{"formula": "Ge3N4 (germanium nitride)", "sg": "P31c", "experiment": "Ge3N4 (phase not stated): formation enthalpy -15.7 kcal/mol (298 K)", "xc": "optPBE-vdW", "remark": "doubtful: it includes the strain energy of another functional's geometry", "formation energy [eV atom⁻¹]": -0.08}